Calculated properties

TaMoN2 (P-6m2) by DFT (LDA) -> volume 9.9 Å³/atom